| Formula | Space group | System | expt. | Method | Result |
|---|---|---|---|---|---|
| Hf3SnC2 | P63/mmc | - | - | r2SCAN | magnetic moment 0.00 Bohr magnetons per atom |
| CuGa₂O₆P | #12 | - | - | the study of doping limits (r2SCAN, against HSE06's band edges) | p-type pinning energy relative to the VBM -0.99 eV |
| Sn₇Au₈Co₆Nb₇ | #38 | - | - | r2SCAN+rVV10 | V/N 17.4 A^3/atom |
| Mo₂Be₂Mg₃N₆ | #164 | - | - | r2SCAN | V/N 8.8 A^3/atom |
| Zr₁₁YN₁₆ | #6 | - | - | r2SCAN | heat of formation -1.74 eV per atom |
| FeHfAs | #62 | (1 1 2) surface | - | r2SCAN | surface energy γ 1.43 J/m2 |
| PtTe₃ | #164 | - | - | r2SCAN+rVV10 | magnetic moment 0.00 Bohr magnetons per atom |
| Fe4Ni18AlB6 | Imm2 | - | - | r2SCAN | V/N 9.7 A^3/atom |
| Cu19Sn20I | P3m1 | - | - | r2SCAN+rVV10 | mass density 7.98 g/cc; E_compound − E_competing phases 20 meV per atom; cohesive energy of the solid 3.75 eV per atom; density of states at the Fermi level 0.31 per eV per atom |
| NaPt8 | C2/m | (111) surface | - | r2SCAN | electron work function 4.57 eV |
| In₄Ga₈O₂₃As₂ | #150 | - | - | G0W0@r2SCAN | computed electronic energy gap E_g in the G0W0 approximation 3.49 eV |
| YCu2ScTeSe3 | Pm | - | - | HSE06 | magnetic moment 0.00 Bohr magnetons per atom |
| Sc₂SrO₄ | #63 | - | Sc2SrO4 (Pnma): density 4.59 g/cm³ | r2SCAN | mass density 4.56 g/cc; E_compound − E_competing phases 32 meV per atom; cohesive energy of the solid 6.65 eV per atom |
| ZrTa3C3As2 | P2/m | - | - | r2SCAN | V/N 15.2 A^3/atom |
| PKU-5 (Al4B6O15) | - | - | - | r2SCAN | heat of formation -2.88 eV per atom |
| Co₄Mn₃Ge₆ | #35 | (1 1 0) surface | - | RPBE | surface energy γ 1.16 J/m2 |